Calculated properties

Interstitial Al (Al_i) in Al2Sc (Fd-3m) was studied in r2SCAN + transition-state theory with r2SCAN vibrations (remark: this method missed its lab check on diffusion in compounds; a lower path may exist), where its lg D of the migrating defect, D in cm² s⁻¹, 300 °C equals -3.5.
Within r2SCAN + transition-state theory with r2SCAN vibrations, the Al vacancy on the Al/Li-terminated (111) surface of L1_2 Al3Li (lowest-energy surface reconstruction found within the (1×1) cell) (remark: this method missed its lab check on pure metals' adatoms; its lowest form is Al vacancy plus Li on Al's site plus Al on Li's site; a lower form of the defect may exist; this form of the face wouldn't be stable in equilibrium) is found to have a base-10 logarithm of the defect diffusion coefficient (cm²/s) parallel to [10-1] at 300 °C of -8.1, a base-10 logarithm of the surface mass-transport coefficient δD in cm³ s⁻¹ in the [10-1] direction at 100 °C, stoichiometric material of -22.3, a base-10 logarithm of the surface mass-transport coefficient δD in cm³ s⁻¹ in the [10-1] direction at 300 °C, stoichiometric material of -18.2 and a base-10 logarithm of the surface mass-transport coefficient δD in cm³ s⁻¹ in the [10-1] direction at 400 °C, stoichiometric material of -17.1.
Within RPBE + transition-state theory with r2SCAN vibrations, the vacancy formed by removing one surface Al atom from Al-terminated I4/mmm Al4Ca(112) (ideal surface with the energetically preferred termination) (remark: the same calculation in r2SCAN missed its lab check on pure metals' adatoms) is found to have a base-10 logarithm of the defect diffusion coefficient (cm²/s) parallel to [-110] at 300 °C of -7.9, a base-10 logarithm of the surface mass-transport coefficient δD in cm³ s⁻¹ in the [-110] direction at 100 °C, stoichiometric material of -29.6, a base-10 logarithm of the surface mass-transport coefficient δD in cm³ s⁻¹ in the [-110] direction at 300 °C, stoichiometric material of -21.9 and a base-10 logarithm of the surface mass-transport coefficient δD in cm³ s⁻¹ in the [-110] direction at 400 °C, stoichiometric material of -19.8.
Within PBEsol + transition-state theory with r2SCAN vibrations, surface V_Al on RhAl(111) (CsCl prototype, Al termination) (ideal surface with the energetically preferred termination) (remark: the same calculation in r2SCAN missed its lab check on pure metals' adatoms; this ideal face wouldn't be stable in equilibrium) is found to have a log10 D of the defect itself, not weighted by its concentration, in cm²/s at 300 °C of -14.3, a log10 of the surface-layer thickness–diffusivity product for mass transport (δD, cm^3 s^-1), 100 °C, at exact stoichiometry of -38.8, a log10 of the surface-layer thickness–diffusivity product for mass transport (δD, cm^3 s^-1), 300 °C, at exact stoichiometry of -28.6 and a log10 of the surface-layer thickness–diffusivity product for mass transport (δD, cm^3 s^-1), 400 °C, at exact stoichiometry of -25.7.
the lutetium adatom on the lutetium-terminated (100) face of C15-phase Al2Lu (ideal surface with the energetically preferred termination) was studied in PBEsol + transition-state theory with r2SCAN vibrations (remark: the same calculation in r2SCAN missed its lab check on pure metals' adatoms; its lowest form is Lu on Al's site plus Al adatom; this ideal face wouldn't be stable in equilibrium), where its log10 D_fast (defect diffusivity in cm²/s along the faster of two orthogonal surface axes, 300 °C) equals -11.0, its decadic logarithm of δD in cm³ s⁻¹ for mass transport by surface diffusion at 100 °C along the faster of two mutually perpendicular surface axes, with the crystal at stoichiometry equals -30.4, its decadic logarithm of δD in cm³ s⁻¹ for mass transport by surface diffusion at 300 °C along the faster of two mutually perpendicular surface axes, with the crystal at stoichiometry equals -23.2 and its decadic logarithm of δD in cm³ s⁻¹ for mass transport by surface diffusion at 400 °C along the faster of two mutually perpendicular surface axes, with the crystal at stoichiometry equals -21.3.
Al vacancy in Al8Mo3 (C2/m) (cell with β = 101°) was studied in r2SCAN + transition-state theory with r2SCAN vibrations (remark: this method missed its lab check on diffusion in compounds), where its log10 of the defect diffusion coefficient along the b axis in cm²/s at 300 °C equals -8.8.
Within RPBE + transition-state theory with r2SCAN vibrations, interstitial Si (Si_i) in ScSi (Cmcm) (remark: the same calculation in r2SCAN missed its lab check on diffusion in compounds; a lower path may exist) is found to have a log10 of the defect diffusion coefficient along the b axis in cm²/s at 300 °C of -15.7.
the Al vacancy on the Al/Sc-terminated (211) surface of L1_2 Al3Sc (ideal surface with the energetically preferred termination) was studied in r2SCAN + transition-state theory with r2SCAN vibrations (remark: this method missed its lab check on pure metals' adatoms; uses lower magnetic states in which it wasn't relaxed), where its base-10 logarithm of the defect diffusion coefficient (cm²/s) parallel to [01-1] at 300 °C equals -10.8, its base-10 logarithm of the surface mass-transport coefficient δD in cm³ s⁻¹ in the [01-1] direction at 100 °C, stoichiometric material equals -34.4, its base-10 logarithm of the surface mass-transport coefficient δD in cm³ s⁻¹ in the [01-1] direction at 300 °C, stoichiometric material equals -25.3 and its base-10 logarithm of the surface mass-transport coefficient δD in cm³ s⁻¹ in the [01-1] direction at 400 °C, stoichiometric material equals -22.8.
the Ni vacancy on Ni/Si-terminated δ-Ni2Si(101) (ideal cut, lowest-energy termination) was studied in PBEsol + transition-state theory with r2SCAN vibrations (remark: the same calculation in r2SCAN missed its lab check on pure metals' adatoms), where its log₁₀(D_⊥ / cm² s⁻¹) of the defect at 300 °C, perpendicular to [010] equals -15.0, its base-10 logarithm of the surface mass-transport coefficient δD in cm³ s⁻¹ across [010] at 100 °C, stoichiometric material equals -36.8, its base-10 logarithm of the surface mass-transport coefficient δD in cm³ s⁻¹ across [010] at 300 °C, stoichiometric material equals -26.8 and its base-10 logarithm of the surface mass-transport coefficient δD in cm³ s⁻¹ across [010] at 400 °C, stoichiometric material equals -24.0.
Within PBEsol + transition-state theory with r2SCAN vibrations, surface V_Pd on Pd2Si(11-21) (Fe2P prototype, Pd/Si termination) (lowest-energy surface reconstruction found within the (1×1) cell) (remark: the same calculation in r2SCAN missed its lab check on pure metals' adatoms; the vibrations may not be converged with the k-points; the crystal distorts easily, so it may depend on the cell; may be far off, as the crystal is nearly unstable; the path runs obliquely to this direction) is found to have a log₁₀(D_⊥ / cm² s⁻¹) of the defect at 300 °C, perpendicular to [11-2] of -13.0, a base-10 logarithm of the surface mass-transport coefficient δD in cm³ s⁻¹ across [11-2] at 100 °C, stoichiometric material of -35.7, a base-10 logarithm of the surface mass-transport coefficient δD in cm³ s⁻¹ across [11-2] at 300 °C, stoichiometric material of -26.7 and a base-10 logarithm of the surface mass-transport coefficient δD in cm³ s⁻¹ across [11-2] at 400 °C, stoichiometric material of -24.2.
A vacant Si site (VSi) in HfSi2 (Cmcm) was studied in r2SCAN + transition-state theory with r2SCAN vibrations (remark: this method missed its lab check on diffusion in compounds), where its log10 of the defect diffusion coefficient along the c axis in cm²/s at 300 °C equals -5.9.
the Al vacancy on Al-terminated D513 Cu2Al3(0001) (ideal cut) was studied in PBEsol + transition-state theory with r2SCAN vibrations (remark: the same calculation in r2SCAN missed its lab check on pure metals' adatoms; another, rearranged cut of this plane is lower; this ideal face wouldn't be stable in equilibrium), where its log10 D of the defect itself, not weighted by its concentration, in cm²/s at 300 °C equals -6.6, its log10 of the surface-layer thickness–diffusivity product for mass transport (δD, cm^3 s^-1), 100 °C, at exact stoichiometry equals -35.4, its log10 of the surface-layer thickness–diffusivity product for mass transport (δD, cm^3 s^-1), 300 °C, at exact stoichiometry equals -26.1 and its log10 of the surface-layer thickness–diffusivity product for mass transport (δD, cm^3 s^-1), 400 °C, at exact stoichiometry equals -23.5.
Within RPBE + transition-state theory with r2SCAN vibrations, Ta_ad on Si-terminated Ta2Si(211) (CuAl2 prototype) (ideal, unreconstructed surface) (remark: the same calculation in r2SCAN missed its lab check on pure metals' adatoms; its lowest form is Ta on Si's site plus Si adatom; another, rearranged cut of this plane is lower; this ideal face wouldn't be stable in equilibrium) is found to have a log₁₀(D_⊥ / cm² s⁻¹) of the defect at 300 °C, perpendicular to [-111] of -20.9, a base-10 logarithm of the surface mass-transport coefficient δD in cm³ s⁻¹ across [-111] at 100 °C, stoichiometric material of -53.6, a base-10 logarithm of the surface mass-transport coefficient δD in cm³ s⁻¹ across [-111] at 300 °C, stoichiometric material of -38.2 and a base-10 logarithm of the surface mass-transport coefficient δD in cm³ s⁻¹ across [-111] at 400 °C, stoichiometric material of -33.9.
Within r2SCAN + transition-state theory with r2SCAN vibrations, interstitial Al (Al_i) in ZrAl (Cmcm) (remark: this method missed its lab check on diffusion in compounds) is found to have a log10 of the defect diffusion coefficient along the b axis in cm²/s at 300 °C of -15.0.
the Si vacancy on Si-terminated fluorite NiSi2(111) (ideal surface with the energetically preferred termination) was studied in PBEsol + transition-state theory with r2SCAN vibrations (remark: the same calculation in r2SCAN missed its lab check on pure metals' adatoms; this ideal face wouldn't be stable in equilibrium), where its log10 D of the defect itself, not weighted by its concentration, in cm²/s at 300 °C equals -11.3.
Within RPBE + transition-state theory with r2SCAN vibrations, the Al vacancy on Al/Au-terminated fluorite AuAl2(110) (ideal, unreconstructed surface) (remark: the same calculation in r2SCAN missed its lab check on pure metals' adatoms; this ideal face wouldn't be stable in equilibrium) is found to have a base-10 logarithm of the defect diffusion coefficient (cm²/s) parallel to [-110] at 300 °C of -5.2, a base-10 logarithm of the surface mass-transport coefficient δD in cm³ s⁻¹ in the [-110] direction at 100 °C, stoichiometric material of -20.6, a base-10 logarithm of the surface mass-transport coefficient δD in cm³ s⁻¹ in the [-110] direction at 300 °C, stoichiometric material of -17.1 and a base-10 logarithm of the surface mass-transport coefficient δD in cm³ s⁻¹ in the [-110] direction at 400 °C, stoichiometric material of -16.1.
Within r2SCAN + transition-state theory with r2SCAN vibrations, a single aluminum atom adsorbed on the Al/Cu-terminated (001) facet of C2/m-structured CuAl (ideal bulk cut, most stable termination, unit cell with β = 125°) (remark: this method missed its lab check on pure metals' adatoms) is found to have a log₁₀(D_⊥ / cm² s⁻¹) of the defect at 300 °C, perpendicular to [0-10] of -9.8, a base-10 logarithm of the surface mass-transport coefficient δD in cm³ s⁻¹ across [0-10] at 100 °C, stoichiometric material of -27.7, a base-10 logarithm of the surface mass-transport coefficient δD in cm³ s⁻¹ across [0-10] at 300 °C, stoichiometric material of -21.2 and a base-10 logarithm of the surface mass-transport coefficient δD in cm³ s⁻¹ across [0-10] at 400 °C, stoichiometric material of -19.4.
Within r2SCAN + transition-state theory with r2SCAN vibrations, Ti–vacancy pair on the Al sublattice in Al2Ti (Cmmm) (a < b setting) (remark: this method missed its lab check on diffusion in compounds; uses lower magnetic states in which it wasn't relaxed) is found to have a log10 of the defect diffusion coefficient along the a axis in cm²/s at 300 °C of -13.7.
the self-adatom on the (331) surface of face-centered cubic copper (ideal, unreconstructed surface) was studied in PBEsol + transition-state theory with r2SCAN vibrations (remark: the same calculation in r2SCAN missed its lab check), where its log₁₀(D_⊥ / cm² s⁻¹) of the defect at 300 °C, perpendicular to [-110] equals -8.2, its log10 of the surface mass-transport diffusion coefficient δD across [-110] in cm³/s at 100 °C equals -24.7, its log10 of the surface mass-transport diffusion coefficient δD across [-110] in cm³/s at 300 °C equals -19.0 and its log10 of the surface mass-transport diffusion coefficient δD across [-110] in cm³/s at 400 °C equals -17.5.
Within PBEsol + transition-state theory with r2SCAN vibrations, Zr–vacancy pair on the Si sublattice in ZrSi2 (Cmcm) (remark: the same calculation in r2SCAN missed its lab check on diffusion in compounds) is found to have a log10 of the defect diffusion coefficient along the c axis in cm²/s at 300 °C of -19.8.
Within PBEsol + transition-state theory with r2SCAN vibrations, Os on Al's site paired with one Al vacancy in Os2Al3 (I4/mmm) (remark: the same calculation in r2SCAN missed its lab check on diffusion in compounds; its lowest form is Os vacancy plus 2 × Os on Al's site; uses lower magnetic states in which it wasn't relaxed) is found to have a log10 D_defect (cm²/s) at 300 °C, in-plane (⊥ c) of -16.0.
A Rh vacancy (VRh) in Rh (Fm-3m) was studied in r2SCAN + transition-state theory with r2SCAN vibrations (remark: this method missed its lab check on diffusion in compounds, but not in pure metals), where its lg D of the migrating defect, D in cm² s⁻¹, 300 °C equals -17.4.
Interstitial Al in Pt2Al3 (P-3m1) was studied in PBEsol + transition-state theory with r2SCAN vibrations (remark: the same calculation in r2SCAN missed its lab check on diffusion in compounds), where its log10 D_defect (cm²/s) at 300 °C, in-plane (⊥ c) equals -10.9.
Within r2SCAN + transition-state theory with r2SCAN vibrations, V_Hf-V_Si divacancy in HfSi (Pnma) (remark: this method missed its lab check on diffusion in compounds; a lower path may exist) is found to have a log10 of the defect diffusion coefficient along the c axis in cm²/s at 300 °C of -21.2.